DFT results

r²SCAN-D4/SMD//B3LYP-D4 run on Si–Si bond breaking by F⁻ attack on SiF₃-SiH₃ in water (cluster model for Si), 3 extra explicit H2O, [etchant] = 1 M, associative pathway (remark: this method missed its lab check; the change with temperature is unreliable) finished: common logarithm of the transition-state theory (TST) rate per bond per second in 1 molar etchant at 80 °C = 2.8
DLPNO-CCSD(T)/CBS//B3LYP-D4 plus ωB97M-V/SMD solvation run on the aqueous cleavage of the Si-C bond of Si(CH3)3-CH3 (a cluster model of a low-k organosilicate) by F⁻, 3 further explicit waters, etchant at 1 mol/L, direct path with no adduct (remark: this method missed its lab check; the change with temperature is unreliable; B3LYP-D4 and ωB97M-V disagree, so the saddle may be misplaced) finished: common logarithm of the transition-state theory (TST) rate per bond per second in 1 molar etchant at 80 °C = -18.6
LC-ωPBE-D3(BJ)/SMD//B3LYP-D4 run on Hf–O bond scission in Hf(OH)₃-OHf(OH)₃, a molecular model of HfO₂, via acidic hydrolysis with H₃O⁺ in water, no further explicit waters, etchant at 1 mol/L, hydrolysis (remark: this method missed its lab check; the change with temperature is unreliable; the metal has fewer neighbors than in many solids, so may react far more easily than its film; the metal may hold too few waters; with so few waters the separated reactants lie too high, so the etchant seems too reactive; ωB97M-V's barriers on metals are below measured ones; forms with a further bridge, which can be much lower, were left out) finished: common logarithm of the transition-state theory (TST) rate per bond per second in 1 molar etchant at 80 °C = 3.4, common logarithm of the transition-state theory (TST) rate per bond per second in 1 molar etchant at 160 °C = 5.0
r²SCAN-D4/SMD//B3LYP-D4 run on F⁻-assisted hydrolysis of the Si–N bond in the silicon nitride cluster model SiF₃-N(SiH₃)₂ in aqueous solution, 3 extra explicit H2O, [etchant] = 1 M, associative pathway (remark: this method missed its lab check; the change with temperature is unreliable; ωB97M-V's Si-N barriers are far below those from measured etch rates) finished: common logarithm of the transition-state theory (TST) rate per bond per second in 1 molar etchant at 80 °C = 4.3
LC-ωPBE-D3(BJ)/SMD//B3LYP-D4 run on aqueous reaction Si(NH₂)₃-NH₂ + H₂PO₄⁻ (Si–N scission, SiN_x cluster model), 3 extra explicit H2O, [etchant] = 1 M, associative pathway (remark: this method missed its lab check; the change with temperature is unreliable; ωB97M-V's Si-N barriers are far below those from measured etch rates) finished: common logarithm of the transition-state theory (TST) rate per bond per second in 1 molar etchant at 80 °C = 7.5, common logarithm of the transition-state theory (TST) rate per bond per second in 1 molar etchant at 160 °C = 6.7
PBE0-D3(BJ)/SMD//B3LYP-D4 run on the aqueous cleavage of the Ti-O bond of Ti(OH)2F-OTi(OH)3 (a cluster model of TiO2) by H2O2 (keeping its O-O bond), 3 further explicit waters, etchant at 1 mol/L, a path on which the metal first binds the new group (remark: this method missed its lab check; the change with temperature is unreliable; the metal has fewer neighbors than in many solids, so may react far more easily than its film; the metal may hold too few waters; ωB97M-V's barriers on metals are below measured ones; forms with a further bridge, which can be much lower, were left out) finished: common logarithm of the transition-state theory (TST) rate per bond per second in 1 molar etchant at 80 °C = 5.2
LC-ωPBE-D3(BJ)/SMD//B3LYP-D4 run on the aqueous cleavage of the Si-C bond of Si(OH)3-CH2CH2SiH3 (a cluster model of SiC or SiCO) by acid hydrolysis with H3O⁺, 3 further explicit waters, etchant at 1 mol/L, dissociative path (remark: this method missed its lab check; the change with temperature is unreliable; probably too high, as the hydronium must stay beside the bond) finished: common logarithm of the transition-state theory (TST) rate per bond per second in 1 molar etchant at 80 °C = -16.1, common logarithm of the transition-state theory (TST) rate per bond per second in 1 molar etchant at 160 °C = -12.4
ωB97M-V/C-PCM//B3LYP-D4 run on splitting of the silicon model compound SiH₂(OH)-SiH₂SiH₃ at the Si-Si bond by the HF₂⁻ anion in water, 3 extra explicit H2O, [etchant] = 1 M, associative pathway (remark: this method missed its lab check; the change with temperature is unreliable) finished: common logarithm of the transition-state theory (TST) rate per bond per second in 1 molar etchant at 80 °C = 3.5
LC-ωPBE-D3(BJ)/SMD//B3LYP-D4 run on Si nitride Si-N scission by HCl (Si(NH₂)₃-NH₂ cluster, aqueous phase), with 3 extra waters treated explicitly, 1 mol L⁻¹ preassembled etchant, direct pathway involving no adduct (remark: this method missed its lab check; the change with temperature is unreliable; a lower path may exist; ωB97M-V's Si-N barriers are far below those from measured etch rates) finished: log₁₀(k_TST/s⁻¹) per bond (80 °C, [preassociated etchant] = 1 M) = 5.2
ωB97M-V/C-PCM//B3LYP-D4 run on aqueous cleavage of the Si-Si bond of SiH3-SiH3 (a cluster model of silicon) by water (helped by NH3), 3 extra explicit H2O, [etchant] = 1 M, associative pathway (remark: this method missed its lab check; the change with temperature is unreliable) finished: common logarithm of the transition-state theory (TST) rate per bond per second in 1 molar etchant at 80 °C = -0.9
r²SCAN-D4/SMD//B3LYP-D4 run on the aqueous oxidation of the Ge-Si bond of Ge(SiH3)F2-SiH3 (a cluster model of SiGe) by HO2⁻, 3 further explicit waters, etchant at 1 mol/L, multistep oxidation (remark: this method missed its lab check; the change with temperature is unreliable; ωB97M-V's barriers for Ge and SiGe are far above those from measured etch rates) finished: common logarithm of the transition-state theory (TST) rate per bond per second in 1 molar etchant at 80 °C = 4.7
ωB97M-V/C-PCM//B3LYP-D4 run on Si–Si bond-breaking reaction of F⁻ with Si(SiH₃)(SnH₃)(OH)-SiH₃, a cluster model for SiGeSn, in water, 3 extra explicit H2O, [etchant] = 1 M, associative pathway (remark: this method missed its lab check; the change with temperature is unreliable) finished: common logarithm of the transition-state theory (TST) rate per bond per second in 1 molar etchant at 80 °C = 2.1
LC-ωPBE-D3(BJ)/SMD//B3LYP-D4 run on aqueous cleavage of the Si-O bond of SiF-O at a corner of the cage Si4O6, whose other corners bear H (a cluster model of SiO2) by water, associative mechanism, in pure water, 3 extra water molecules treated explicitly (remark: this method missed its lab check; the change with temperature is unreliable) finished: base-10 logarithm of the per-bond Eyring rate (s⁻¹) in neat water at 80 °C = 6.9, base-10 logarithm of the per-bond Eyring rate (s⁻¹) in neat water at 160 °C = 6.6
PBE0-D3(BJ)/SMD//B3LYP-D4 run on aqueous cleavage of the Si-O bond of Si(CH3)3-OSi(OH)3 (a cluster model of a silylated oxide or low-k film) by HO2⁻ (keeping its O-O bond), 3 extra explicit H2O, [etchant] = 1 M, associative pathway (remark: this method missed its lab check; the change with temperature is unreliable) finished: common logarithm of the transition-state theory (TST) rate per bond per second in 1 molar etchant at 80 °C = -0.2
PBE0-D3(BJ)/SMD//B3LYP-D4 run on OH⁻ attack on a SiH(GeH₃)F-GeH₃ cluster representing SiGe with Si–Ge bond rupture in aqueous medium, 3 extra explicit H2O, [etchant] = 1 M, associative pathway (remark: this method missed its lab check; the change with temperature is unreliable; rough, as its top isn't a saddle; ωB97M-V's barriers for Ge and SiGe are far above those from measured etch rates) finished: common logarithm of the transition-state theory (TST) rate per bond per second in 1 molar etchant at 80 °C = 5.3
PBE0-D3(BJ)/SMD//B3LYP-D4 run on Ge–H bond rupture in aqueous medium with F⁻ as the etching species (SiGe represented by the cluster Ge(SiH₃)₃–H), 3 additional explicit water molecules, 1 M etchant, direct pathway without adduct formation (remark: this method missed its lab check; the change with temperature is unreliable; a lower path may exist; ωB97M-V's barriers for Ge and SiGe are far above those from measured etch rates) finished: common logarithm of the transition-state theory (TST) rate per bond per second in 1 molar etchant at 80 °C = -16.1
r²SCAN-D4/SMD//B3LYP-D4 run on aqueous cleavage of the Si-N bond of Si(SiH3)(NH2)2-NHSiH3 (a cluster model of silicon-rich nitride) by OH⁻, 3 extra explicit H2O, [etchant] = 1 M, associative pathway (remark: this method missed its lab check; the change with temperature is unreliable; ωB97M-V's Si-N barriers are far below those from measured etch rates) finished: common logarithm of the transition-state theory (TST) rate per bond per second in 1 molar etchant at 80 °C = 4.4
ωB97M-V/C-PCM//B3LYP-D4 run on the aqueous cleavage of the Si-Si bond of Si(OH)2F-SiH3 (a cluster model of silicon) by HF, 3 further explicit waters, etchant at 1 mol/L, associative path (remark: this method missed its lab check; the change with temperature is unreliable) finished: common logarithm of the transition-state theory (TST) rate per bond per second in 1 molar etchant at 80 °C = -2.1
PBE0-D3(BJ)/SMD//B3LYP-D4 run on aqueous cleavage of the Si-O bond of Si(CH2Cl)(OH)2-OSiH3 (a cluster model of a low-k film or a silane's monolayer) by F⁻, 3 extra explicit H2O, [etchant] = 1 M, associative pathway (remark: this method missed its lab check; the change with temperature is unreliable) finished: common logarithm of the transition-state theory (TST) rate per bond per second in 1 molar etchant at 80 °C = 1.6
r²SCAN-D4/SMD//B3LYP-D4 run on the aqueous cleavage of the Si-C bond of Si(CH3)3-CH3 (a cluster model of a low-k organosilicate) by HF, 3 further explicit waters, etchant at 1 mol/L, direct path with no adduct (remark: this method missed its lab check; the change with temperature is unreliable) finished: common logarithm of the transition-state theory (TST) rate per bond per second in 1 molar etchant at 80 °C = -10.6
ωB97M-V/C-PCM//B3LYP-D4 run on hydrolytic cleavage of the silicon–carbon bond in Si(OH)₃-CH₂SiH₃ (a molecular model for SiC or SiCO) by H₃O⁺ in aqueous acid, 6 additional explicit water molecules, 1 M etchant, direct pathway without adduct formation (remark: this method missed its lab check; the change with temperature is unreliable; probably too high, as the hydronium must stay beside the bond) finished: common logarithm of the transition-state theory (TST) rate per bond per second in 1 molar etchant at 80 °C = -11.7, common logarithm of the transition-state theory (TST) rate per bond per second in 1 molar etchant at 160 °C = -8.9
PBE0-D3(BJ)/SMD//B3LYP-D4 run on the aqueous cleavage of the Si-Si bond of SiF3-Si(SiH3)3 (a cluster model of silicon) by water, 3 further explicit waters, in pure water, associative path (remark: this method missed its lab check; the change with temperature is unreliable) finished: base-10 logarithm of the per-bond Eyring rate (s⁻¹) in neat water at 80 °C = 1.2, base-10 logarithm of the per-bond Eyring rate (s⁻¹) in neat water at 160 °C = 1.7
PBE0-D3(BJ)/SMD//B3LYP-D4 run on aqueous silicon oxynitride etch step in which water breaks the Si-O bond of the model cluster Si(NHSiH₃)₂(OH)-OSiH₃ with the help of H₃PO₄, 3 extra explicit H2O, [etchant] = 1 M, associative pathway (remark: this method missed its lab check; the change with temperature is unreliable) finished: common logarithm of the transition-state theory (TST) rate per bond per second in 1 molar etchant at 80 °C = 1.2, common logarithm of the transition-state theory (TST) rate per bond per second in 1 molar etchant at 160 °C = 1.3
ωB97M-V/C-PCM//B3LYP-D4 run on the aqueous cleavage of the In-Sb bond of In(OH)2(H2O)-SbH2 (a cluster model of InSb) by OH⁻, 3 further explicit waters, etchant at 1 mol/L, hydrolysis (remark: this method missed its lab check; the change with temperature is unreliable; the metal has fewer neighbors than in many solids, so may react far more easily than its film; the metal may hold too few waters; ωB97M-V's barriers on metals are below measured ones) finished: common logarithm of the transition-state theory (TST) rate per bond per second in 1 molar etchant at 80 °C = -4.8
r²SCAN-D4/SMD//B3LYP-D4 run on OH⁻ attack on a SiH(GeH₃)₂-GeH₃ cluster representing SiGe with Si–Ge bond rupture in aqueous medium, 3 extra explicit H2O, [etchant] = 1 M, associative pathway (remark: this method missed its lab check; the change with temperature is unreliable; ωB97M-V's barriers for Ge and SiGe are far above those from measured etch rates) finished: common logarithm of the transition-state theory (TST) rate per bond per second in 1 molar etchant at 80 °C = 3.1
LC-ωPBE-D3(BJ)/SMD//B3LYP-D4 run on aqueous cleavage of the Si-O bond of Si(C3H7)(OH)2-OSiH3 (a cluster model of a low-k film or a silane's monolayer) by HF, 3 extra explicit H2O, [etchant] = 1 M, associative pathway (remark: this method missed its lab check; the change with temperature is unreliable) finished: common logarithm of the transition-state theory (TST) rate per bond per second in 1 molar etchant at 80 °C = 1.1
PBE0-D3(BJ)/SMD//B3LYP-D4 run on the aqueous cleavage of the Ge-O bond of Ge(OH)3-OGeH3 (a cluster model of GeO2) by F⁻, 3 further explicit waters, etchant at 1 mol/L, associative path (remark: this method missed its lab check; the change with temperature is unreliable) finished: common logarithm of the transition-state theory (TST) rate per bond per second in 1 molar etchant at 80 °C = 0.4
DLPNO-CCSD(T)/CBS//B3LYP-D4 plus ωB97M-V/SMD solvation run on the aqueous cleavage of the P-F bond of [PH(O)2-F]⁻ by OH⁻, 3 further explicit waters, etchant at 1 mol/L, direct path with no adduct (remark: this method missed its lab check; the change with temperature is unreliable; continuum solvation is poor at so high a charge) finished: common logarithm of the transition-state theory (TST) rate per bond per second in 1 molar etchant at 80 °C = -1.9
PBE0-D3(BJ)/SMD//B3LYP-D4 run on the aqueous cleavage of the Si-Br bond of SiH2(SiH3)-Br (a cluster model of silicon after a halogen's etch) by F⁻, 3 further explicit waters, etchant at 1 mol/L, associative path (remark: this method missed its lab check; the change with temperature is unreliable; rough, as its top isn't a saddle) finished: common logarithm of the transition-state theory (TST) rate per bond per second in 1 molar etchant at 80 °C = 6.4
DLPNO-CCSD(T)/CBS//B3LYP-D4 plus ωB97M-V/SMD solvation run on aqueous oxidation of the Si-Si bond of SiH3-SiH3 (a cluster model of silicon) by H2O2 with NH3, 3 additional explicit water molecules, 1 M preassociated etchant, stepwise oxidation (remark: this method missed its lab check; the change with temperature is unreliable) finished: log₁₀(k_TST/s⁻¹) per bond (80 °C, [preassociated etchant] = 1 M) = -0.5
PBE0-D3(BJ)/SMD//B3LYP-D4 run on aqueous reaction of water with the SiGe model cluster Ge(SiH₃)(OH)₂-SiH₃ that breaks the Ge–Si bond, associative mechanism, in pure water, 3 extra water molecules treated explicitly (remark: this method missed its lab check; the change with temperature is unreliable; ωB97M-V's barriers for Ge and SiGe are far above those from measured etch rates) finished: base-10 logarithm of the per-bond Eyring rate (s⁻¹) in neat water at 80 °C = -11.0, base-10 logarithm of the per-bond Eyring rate (s⁻¹) in neat water at 160 °C = -8.2
ωB97M-V/C-PCM//B3LYP-D4 run on HF-aided reaction of liquid water with Si(SiH₃)₃-Br (a cluster model of silicon after a halogen etch) that breaks the Si-Br bond, 3 extra explicit H2O, [etchant] = 1 M, associative pathway (remark: this method missed its lab check; the change with temperature is unreliable; rough, as its top isn't a saddle) finished: common logarithm of the transition-state theory (TST) rate per bond per second in 1 molar etchant at 80 °C = 4.8